* ScCrB4 (Pbam): r2SCAN calculated density 4.32 g/cm^3, formation energy ΔEcp relative to the most competing phases -56 meV atom⁻¹, energy of cohesion 6.12 eV per atom, DOS at EF 0.04 per eV per atom
* monoclinic ReMn3O6 (#7): r2SCAN atomic volume 11 Å3/atom
* cubic InPd (#221), neutral Pd vacancy, under palladium-rich conditions: PBEsol ΔEf 0.9 eV
* cubic HfCa6O8 (#225), Sr interstitial: r2SCAN, against HSE06's band edges depth of the donor charge transition level from the CBM 0.04 eV, depth ΔE of the deepest defect level from the closer of Ec and Ev 0.24 eV
* triclinic Zn8HgMg15Se16S8 (#1): r2SCANh atomic volume 24 Å3/atom
* orthorhombic Nb2B3 (#63), dilute Al solute: r2SCAN ΔH_sol(Al on B site) 2.31 eV, solution energy of Al on the B site at saturation 2.55 eV, Al_B defect relaxation volume ΔV_rel 9.9 Å³
* orthorhombic NbSrO3 (#62), F interstitial: r2SCAN single-atom fluorine binding energy in the host 3.21 eV, lattice volume expansion due to a single fluorine interstitial 2.7 Å³, Δμ_tot of the cell upon incorporation of a single F atom 0.00 μ_B
* monoclinic Be2Si2As3P (#5): r2SCAN atomic volume 18 Å3/atom